Relaxed structures from a DFT study of Cu on Zn's site at the Zn core of the 30° Shockley partial in ZnS (F-43m)

They can include metastable forms and reference structures, such as a clean host or a free molecule. Learned potentials proposed many of the starting structures, and made any amorphous part.

The defect in the dipole's cell (CuS288Zn287, net moment 1 μB), relaxed in r2SCAN:
576
Lattice="20.4859 -18.6917 0.9476 19.2474 18.6917 -1.1336 0 0 15.2456" pbc="T T T"
Zn 12.667 9.684 -0.464
Zn 25.899 9.752 -0.529
S 12.69 12.039 -0.463
S 25.893 12.068 -0.487
S 21.553 5.83 -0.365
Zn 17.11 6.577 -0.365
Zn 23.738 6.626 -0.426
S 17.098 8.92 -0.401
S 23.71 8.953 -0.444
Zn 19.301 9.704 -0.396
S 19.315 12.042 -0.378
Zn 14.907 12.8 -0.391
Zn 21.517 12.839 -0.405
Zn 21.63 3.495 -0.278
S 21.556 15.173 -0.34
Zn 17.177 15.934 -0.304
S 17.457 -0.401 -0.058
S 24.105 -0.369 -0.061
Zn 13.034 0.357 -0.056
Zn 19.632 0.384 -0.083
Cu 26.268 0.419 -0.034
S 22.018 -3.496 0.096
Zn 17.575 -2.728 0.104
Zn 24.21 -2.668 0.113
S 15.398 -3.52 0.191
S 28.742 -3.437 0.218
Zn 15.451 -5.841 0.261
Zn 28.732 -5.806 0.304
S 11.005 -0.559 0.295
S 13.273 -6.661 0.388
Zn 11.039 -2.808 0.426
Zn 30.969 -2.757 0.536
Zn 8.85 -5.862 0.556
S 8.837 -3.555 0.635
S 35.442 -3.546 0.625
Zn 4.515 -2.713 0.742
S 31.141 -0.383 0.791
S 37.775 -0.416 0.756
Zn 9.024 0.383 0.849
Zn 35.601 0.378 0.8
S 4.598 -0.376 0.854
Zn 2.427 0.41 0.912
S 35.749 2.707 0.981
Zn 4.824 3.525 1.08
Zn 31.453 3.592 1.107
S 9.302 2.707 1.169
S 31.447 5.892 1.181
Zn 7.111 6.617 1.229
Zn 29.169 0.633 1.264
S 29.248 2.88 1.333
Zn 27.015 6.677 1.345
Zn 11.566 3.386 1.428
S 11.556 5.764 1.399
S 13.774 8.905 1.449
S 27.01 8.988 1.367
Zn 24.809 12.861 1.429
Zn 24.913 3.514 1.504
S 18.239 5.82 1.547
S 24.85 5.851 1.477
Zn 13.765 6.549 1.488
Zn 20.436 6.601 1.537
S 20.411 8.936 1.509
Zn 15.983 9.681 1.502
Zn 22.606 9.73 1.467
S 16.007 12.028 1.515
S 22.61 12.061 1.493
Zn 18.216 12.813 1.531
S 16.117 2.704 1.599
S 22.742 2.717 1.635
Zn 18.31 3.483 1.63
S 18.264 15.153 1.595
Zn 20.475 15.957 1.575
S 20.745 -0.394 1.837
Zn 16.339 0.374 1.834
Zn 22.934 0.379 1.769
S 14.184 -0.417 1.886
S 27.32 -0.408 1.878
S 23.084 -15.946 2.018
S 18.695 -3.506 2.016
S 25.36 -3.484 2.036
Zn 20.884 -2.722 1.983
Zn 18.705 -15.177 2.057
S 18.765 -12.846 2.129
S 25.372 -12.825 2.106
Zn 20.97 -12.052 2.098
S 20.989 -9.718 2.121
Zn 23.193 -8.936 2.122
S 23.188 -6.599 2.091
Zn 18.754 -5.833 2.097
Zn 25.39 -5.821 2.123
Zn 14.278 -2.738 2.095
Zn 27.57 -2.72 2.099
Zn 14.408 -12.05 2.215
S 27.619 -9.722 2.181
Zn 16.589 -8.942 2.174
S 16.563 -6.62 2.163
S 29.847 -6.606 2.227
S 14.396 -9.739 2.262
Zn 29.835 -8.97 2.274
Zn 12.165 -5.897 2.304
S 12.136 -3.601 2.312
Zn 9.968 -8.948 2.393
S 9.955 -6.64 2.446
Zn 32.068 -5.874 2.383
S 32.107 -3.514 2.441
Zn 34.344 -2.77 2.53
S 5.587 -3.506 2.635
Zn 7.798 -2.71 2.561
S 7.856 -0.383 2.708
S 34.469 -0.422 2.689
Zn 32.322 0.418 2.713
Zn 38.881 0.39 2.669
S 1.326 -0.394 2.81
Zn 5.706 0.414 2.767
Zn 34.688 3.514 2.895
S 5.926 2.749 2.986
S 32.479 2.729 2.996
Zn 8.178 3.482 3.063
S 8.213 5.834 3.141
Zn 30.342 6.666 3.1
Zn 28.109 3.628 3.246
S 28.137 5.922 3.244
S 10.453 8.924 3.246
Zn 10.444 6.559 3.287
Zn 12.667 9.684 3.346
Zn 25.898 9.752 3.282
S 12.689 12.04 3.346
S 25.893 12.068 3.324
S 12.755 2.671 3.379
S 14.905 5.802 3.406
S 21.551 5.831 3.447
Zn 17.11 6.578 3.445
Zn 23.735 6.626 3.379
S 17.098 8.92 3.411
S 23.71 8.953 3.368
Zn 19.301 9.704 3.415
S 19.314 12.042 3.434
Zn 14.907 12.8 3.419
Zn 21.517 12.839 3.406
S 25.999 2.746 3.462
Zn 14.959 3.457 3.48
Zn 21.625 3.498 3.523
S 21.556 15.173 3.471
Zn 17.177 15.934 3.506
S 19.441 2.715 3.552
S 24.018 -0.398 3.743
Zn 19.628 0.387 3.722
Zn 26.153 0.436 3.691
S 17.456 -0.401 3.753
Zn 13.033 0.357 3.755
Zn 21.994 -15.167 3.928
S 22.01 -3.499 3.906
Zn 17.574 -2.728 3.914
Zn 24.209 -2.728 3.917
S 19.782 -15.967 3.955
S 22.062 -12.831 3.999
Zn 17.68 -12.057 4.042
Zn 24.275 -12.049 4.012
S 24.302 -9.708 4.031
Zn 19.885 -8.941 4.028
S 19.866 -6.611 4.005
S 26.523 -6.588 4.041
Zn 22.064 -5.831 3.989
S 15.397 -3.521 4.002
S 28.754 -3.456 4.043
S 15.48 -12.856 4.11
S 17.686 -9.73 4.074
Zn 26.514 -8.939 4.079
Zn 15.449 -5.842 4.072
Zn 28.736 -5.825 4.12
S 11.006 -0.559 4.117
Zn 13.289 -8.971 4.177
S 13.272 -6.663 4.199
Zn 11.039 -2.809 4.239
S 11.08 -9.718 4.286
Zn 8.85 -5.863 4.367
S 8.837 -3.555 4.447
S 35.441 -3.545 4.433
Zn 30.983 -2.777 4.351
Zn 4.515 -2.713 4.554
S 31.178 -0.403 4.616
S 37.771 -0.415 4.565
Zn 35.596 0.377 4.605
S 4.599 -0.377 4.665
Zn 2.428 0.41 4.723
Zn 9.022 0.384 4.66
S 35.746 2.707 4.791
Zn 4.824 3.525 4.892
Zn 31.457 3.589 4.916
S 9.302 2.707 4.98
S 31.444 5.888 4.992
Zn 7.111 6.616 5.041
Zn 29.231 0.614 5.085
S 29.247 2.863 5.145
Zn 11.566 3.385 5.239
S 11.556 5.763 5.21
Zn 27.018 6.677 5.161
S 27.01 8.986 5.179
Zn 24.809 12.861 5.241
S 24.848 5.855 5.289
Zn 13.765 6.548 5.299
Zn 20.433 6.602 5.349
S 13.773 8.905 5.259
S 20.41 8.937 5.32
Zn 15.983 9.681 5.312
Zn 22.605 9.73 5.278
S 16.007 12.028 5.325
S 22.61 12.061 5.305
Zn 18.216 12.813 5.342
S 16.116 2.704 5.411
S 22.732 2.719 5.45
Zn 18.308 3.484 5.442
Zn 24.889 3.534 5.358
S 18.238 5.82 5.359
S 18.264 15.154 5.405
Zn 20.475 15.957 5.386
S 20.734 -0.398 5.65
Zn 16.338 0.374 5.646
Zn 22.904 0.394 5.626
S 14.184 -0.418 5.697
S 27.317 -0.388 5.661
S 23.084 -15.946 5.83
S 18.692 -3.507 5.828
Zn 20.88 -2.728 5.799
Zn 18.704 -15.177 5.867
S 18.764 -12.847 5.94
S 25.372 -12.826 5.918
Zn 20.969 -12.053 5.909
S 20.988 -9.718 5.933
Zn 23.193 -8.937 5.933
S 23.187 -6.598 5.903
Zn 18.752 -5.835 5.909
Zn 25.392 -5.831 5.936
S 25.357 -3.485 5.852
Zn 14.277 -2.738 5.906
Zn 27.566 -2.743 5.902
Zn 14.406 -12.052 6.025
S 27.619 -9.723 5.993
Zn 16.587 -8.944 5.985
S 16.561 -6.622 5.975
S 29.85 -6.612 6.044
S 14.394 -9.741 6.073
Zn 29.836 -8.975 6.088
Zn 12.165 -5.898 6.115
S 12.135 -3.602 6.123
Zn 9.968 -8.949 6.205
Zn 32.073 -5.881 6.198
S 9.954 -6.641 6.258
S 32.114 -3.522 6.259
Zn 34.35 -2.773 6.344
S 5.586 -3.506 6.446
Zn 7.797 -2.711 6.373
S 7.856 -0.383 6.52
S 34.483 -0.425 6.505
Zn 32.345 0.421 6.54
Zn 38.881 0.39 6.478
S 1.325 -0.394 6.62
Zn 5.705 0.414 6.579
Zn 34.691 3.515 6.707
S 5.926 2.749 6.797
S 32.48 2.732 6.808
Zn 8.177 3.481 6.875
Zn 30.344 6.665 6.913
S 8.213 5.833 6.953
Zn 28.115 3.624 7.068
S 28.139 5.917 7.056
Zn 10.445 6.557 7.099
S 10.454 8.921 7.059
Zn 25.898 9.751 7.095
S 25.892 12.067 7.136
S 12.755 2.67 7.191
S 14.905 5.802 7.217
Zn 23.733 6.628 7.199
S 17.097 8.92 7.222
S 23.71 8.953 7.18
Zn 12.668 9.681 7.159
Zn 19.3 9.705 7.227
S 12.692 12.036 7.161
S 19.313 12.043 7.245
Zn 14.909 12.798 7.232
Zn 21.516 12.839 7.217
S 26.002 2.745 7.279
Zn 14.958 3.456 7.292
Zn 21.619 3.502 7.348
S 21.55 5.832 7.259
Zn 17.109 6.578 7.257
S 21.555 15.173 7.282
Zn 17.179 15.934 7.319
S 19.439 2.714 7.364
Zn 19.624 0.387 7.543
Zn 26.156 0.438 7.535
S 17.454 -0.402 7.566
S 24.022 -0.398 7.557
Zn 13.034 0.356 7.567
Zn 21.994 -15.167 7.739
S 22.009 -3.499 7.719
Zn 17.573 -2.729 7.728
Zn 24.206 -2.732 7.741
S 19.782 -15.967 7.765
S 22.062 -12.83 7.81
Zn 24.275 -12.049 7.823
S 24.303 -9.706 7.842
Zn 19.884 -8.942 7.84
S 19.866 -6.611 7.816
Zn 22.064 -5.833 7.803
S 15.396 -3.522 7.813
S 28.751 -3.444 7.848
S 15.479 -12.855 7.921
Zn 17.68 -12.057 7.853
S 17.685 -9.73 7.885
Zn 26.515 -8.939 7.891
S 26.525 -6.586 7.854
Zn 15.449 -5.843 7.884
Zn 28.737 -5.822 7.931
S 11.006 -0.56 7.932
Zn 13.289 -8.972 7.989
S 13.272 -6.664 8.011
S 11.079 -9.72 8.097
Zn 11.039 -2.81 8.05
Zn 8.85 -5.863 8.179
S 35.444 -3.547 8.247
Zn 30.987 -2.776 8.163
S 8.836 -3.556 8.258
Zn 4.514 -2.713 8.365
S 31.182 -0.401 8.429
S 37.778 -0.416 8.377
Zn 35.607 0.379 8.419
S 4.597 -0.376 8.476
Zn 2.426 0.41 8.534
Zn 9.022 0.383 8.472
S 35.748 2.708 8.602
Zn 4.824 3.525 8.703
Zn 31.462 3.593 8.733
S 9.302 2.706 8.792
S 31.445 5.891 8.805
Zn 29.247 0.62 8.936
Zn 7.111 6.617 8.853
S 29.252 2.867 8.965
S 11.556 5.762 9.023
Zn 27.019 6.674 8.977
S 27.01 8.984 8.989
Zn 11.566 3.384 9.051
S 24.849 5.852 9.101
Zn 13.765 6.548 9.111
S 13.774 8.904 9.073
S 20.409 8.936 9.132
Zn 15.983 9.681 9.125
Zn 22.605 9.731 9.091
S 16.007 12.028 9.138
S 22.609 12.061 9.116
Zn 24.808 12.862 9.052
S 16.116 2.704 9.223
Zn 24.892 3.531 9.194
S 18.237 5.82 9.17
Zn 20.433 6.602 9.164
Zn 18.216 12.813 9.155
S 18.264 15.154 9.219
Zn 20.475 15.958 9.198
S 22.734 2.718 9.262
Zn 18.309 3.484 9.258
S 14.185 -0.418 9.509
S 20.739 -0.397 9.462
S 27.32 -0.379 9.466
Zn 16.339 0.374 9.46
Zn 22.911 0.393 9.46
S 23.084 -15.946 9.641
S 18.693 -3.507 9.64
Zn 20.881 -2.727 9.617
Zn 18.706 -15.177 9.678
S 25.372 -12.825 9.729
Zn 20.97 -12.052 9.72
S 20.989 -9.717 9.744
Zn 23.194 -8.936 9.745
S 23.188 -6.597 9.715
Zn 18.752 -5.834 9.722
S 25.359 -3.482 9.665
Zn 14.277 -2.738 9.718
Zn 27.569 -2.738 9.719
S 18.765 -12.846 9.751
Zn 14.408 -12.051 9.838
S 27.619 -9.722 9.805
Zn 16.588 -8.943 9.797
S 16.561 -6.621 9.786
Zn 25.393 -5.828 9.751
S 14.395 -9.74 9.884
Zn 29.836 -8.973 9.899
S 29.85 -6.609 9.853
Zn 12.165 -5.899 9.927
S 12.136 -3.603 9.935
Zn 9.968 -8.95 10.018
Zn 32.073 -5.881 10.01
S 9.954 -6.641 10.069
S 32.114 -3.522 10.07
Zn 34.351 -2.773 10.156
Zn 7.797 -2.71 10.184
S 5.586 -3.506 10.257
S 7.855 -0.383 10.331
S 34.49 -0.426 10.315
Zn 38.882 0.39 10.292
S 1.327 -0.394 10.432
Zn 5.705 0.414 10.39
Zn 32.355 0.424 10.357
Zn 34.694 3.517 10.52
S 5.925 2.749 10.608
S 32.485 2.734 10.621
Zn 8.177 3.481 10.686
Zn 30.343 6.666 10.728
S 8.213 5.833 10.764
Zn 28.113 3.623 10.897
S 28.139 5.917 10.87
Zn 10.444 6.559 10.911
S 10.454 8.923 10.87
Zn 25.898 9.752 10.905
S 25.892 12.068 10.946
S 12.755 2.67 11.003
S 14.905 5.801 11.029
Zn 23.734 6.626 11.014
S 17.097 8.92 11.034
S 23.709 8.953 10.99
Zn 12.667 9.683 10.971
Zn 19.3 9.705 11.039
S 12.69 12.038 10.973
Zn 14.908 12.799 11.044
Zn 21.516 12.839 11.029
S 26.004 2.738 11.098
Zn 14.959 3.456 11.105
S 21.551 5.829 11.07
Zn 17.11 6.578 11.07
S 19.314 12.043 11.057
S 21.556 15.173 11.094
Zn 17.178 15.934 11.131
S 19.442 2.714 11.175
Zn 21.627 3.496 11.171
S 17.459 -0.401 11.377
S 24.031 -0.395 11.375
Zn 13.034 0.356 11.379
Zn 19.633 0.387 11.362
Zn 26.176 0.428 11.401
S 22.011 -3.497 11.532
Zn 17.575 -2.728 11.541
S 19.782 -15.967 11.577
Zn 21.994 -15.166 11.551
S 22.063 -12.83 11.622
Zn 24.276 -12.048 11.635
S 19.868 -6.61 11.628
Zn 22.065 -5.829 11.617
S 15.398 -3.521 11.625
Zn 24.209 -2.724 11.562
S 15.482 -12.854 11.733
Zn 17.682 -12.056 11.665
S 17.687 -9.729 11.697
S 24.303 -9.706 11.653
Zn 19.886 -8.94 11.652
Zn 26.515 -8.936 11.703
S 26.525 -6.585 11.667
Zn 15.45 -5.842 11.696
Zn 28.736 -5.815 11.742
S 28.753 -3.444 11.656
S 11.005 -0.56 11.732
Zn 13.29 -8.971 11.801
S 13.273 -6.663 11.822
S 11.08 -9.719 11.909
Zn 11.039 -2.81 11.861
Zn 8.85 -5.863 11.99
Zn 30.985 -2.768 11.973
S 8.836 -3.555 12.069
S 35.443 -3.546 12.06
Zn 4.514 -2.713 12.177
S 31.192 -0.398 12.234
S 37.777 -0.416 12.19
Zn 35.604 0.378 12.236
S 4.598 -0.376 12.288
Zn 2.427 0.41 12.346
Zn 9.023 0.383 12.284
S 35.749 2.708 12.415
Zn 4.824 3.525 12.515
Zn 31.455 3.591 12.546
S 9.302 2.706 12.603
S 31.449 5.891 12.616
Zn 29.237 0.604 12.733
Zn 7.111 6.618 12.664
S 29.257 2.862 12.779
S 11.556 5.763 12.834
Zn 27.014 6.679 12.789
S 27.01 8.989 12.799
Zn 11.566 3.385 12.863
S 24.85 5.852 12.91
Zn 13.765 6.548 12.923
S 13.774 8.904 12.884
S 20.41 8.936 12.943
Zn 15.983 9.681 12.936
Zn 22.606 9.731 12.902
S 16.007 12.028 12.95
S 22.61 12.061 12.927
Zn 24.809 12.861 12.863
S 16.117 2.704 13.034
Zn 24.913 3.521 13.04
S 18.239 5.82 12.982
Zn 20.435 6.601 12.975
Zn 18.216 12.813 12.966
S 18.264 15.153 13.03
Zn 20.475 15.957 13.01
S 22.743 2.711 13.074
Zn 18.31 3.483 13.068
S 14.184 -0.417 13.32
S 20.752 -0.393 13.274
S 27.329 -0.365 13.3
Zn 16.34 0.374 13.269
Zn 22.948 0.378 13.315
Zn 20.885 -2.72 13.432
S 23.084 -15.946 13.452
Zn 18.706 -15.177 13.491
S 25.372 -12.825 13.54
Zn 20.971 -12.051 13.532
S 23.19 -6.597 13.526
Zn 18.754 -5.832 13.533
S 18.696 -3.505 13.451
S 25.361 -3.479 13.477
Zn 14.278 -2.738 13.529
Zn 27.559 -2.688 13.514
S 18.766 -12.846 13.563
Zn 14.409 -12.05 13.65
S 20.99 -9.717 13.556
S 27.619 -9.722 13.616
Zn 16.589 -8.942 13.608
Zn 23.194 -8.934 13.557
S 16.563 -6.62 13.598
Zn 25.393 -5.817 13.562
S 14.397 -9.739 13.696
Zn 29.835 -8.97 13.71
S 29.848 -6.606 13.664
Zn 12.165 -5.897 13.738
S 12.136 -3.602 13.746
Zn 9.968 -8.948 13.829
Zn 32.069 -5.875 13.821
S 9.955 -6.639 13.88
S 32.109 -3.517 13.884
Zn 34.345 -2.772 13.968
Zn 7.797 -2.71 13.996
S 5.586 -3.506 14.069
S 7.855 -0.383 14.142
S 34.483 -0.425 14.129
Zn 38.882 0.39 14.104
S 1.326 -0.394 14.244
Zn 5.705 0.414 14.201
Zn 32.342 0.421 14.171
Zn 34.692 3.517 14.331
S 5.926 2.75 14.42
S 32.485 2.734 14.433
Zn 8.178 3.482 14.498
Zn 30.345 6.67 14.536
S 8.213 5.834 14.575
Zn 28.075 3.632 14.692
S 28.144 5.93 14.677
Zn 10.444 6.559 14.722
S 10.454 8.924 14.68
S 12.755 2.671 14.814
S 14.906 5.802 14.84
S 26.018 2.697 14.898
Zn 14.959 3.457 14.915
S 19.442 2.714 14.986
S 19.783 -15.967 15.389
Zn 21.994 -15.166 15.363
S 22.063 -12.83 15.433
Zn 24.276 -12.048 15.446
S 19.869 -6.609 15.439
Zn 22.067 -5.824 15.425
S 15.482 -12.854 15.544
Zn 17.682 -12.056 15.476
S 17.687 -9.729 15.508
S 24.303 -9.707 15.465
Zn 19.886 -8.939 15.463
Zn 26.515 -8.935 15.514
S 26.524 -6.585 15.476
Zn 13.292 -8.968 15.612
S 11.083 -9.714 15.72
